Simulation summary

When Cs$_2$PbF$_4$ in I4/mmm, no. 139 is calculated with r²SCAN, the field gradient Vzz (Cs) is -5.86 ×10²¹ V/m², the field gradient's asymmetry (Cs) is 0.00, the quadrupole coupling size (Cs) is 0.486 MHz, the highest NQR line (Cs) is 0.104 MHz, the field gradient Vzz (Pb) is -5.21 ×10²¹ V/m² and the field gradient's asymmetry (Pb) is 0.00. We ran r²SCAN on TiV$_2$Ru in F$\bar{4}$3m, no. 216 and found that its magnetic moment is 0.4 μB per atom.